Calculated properties

C₁₀H₁₀Br₂O₆ (Cc, No. 9) by r²SCAN+rVV10 -> distance to the convex hull 264 meV atom⁻¹, cohesive energy per atom 4.72 eV per atom, calculated density 2.12 g/cc
C₈H₁₄O₁₂Zn (P1̄, No. 2) by r²SCAN+rVV10 -> distance to the convex hull 120 meV atom⁻¹, cohesive energy per atom 4.59 eV per atom, calculated density 2.05 g/cc